formula, symmetry, functional, result
KBaBiTeO6, R3, DD-r2SCANH with spin-orbit coupling, excess of the least direct gap over the band gap by DD-r2SCANH 1.35 eV
orthorhombic Pd2PtCdIn2, No. 26, DFT (r2SCAN), bulk modulus 138 GPa